DFT results

r²SCAN+U predicts that BaLaFe2O6 (barium lanthanum iron oxide) (No. 123) has a net magnetization of 0.00 Bohr magnetons per atom. r²SCAN+U predicts that KLiTiF6 (potassium lithium titanium fluoride) (No. 63) has a theoretical density of 2.75 g/cm^3 and an E_hull (compound itself excluded from the hull) of 42 meV atom⁻¹.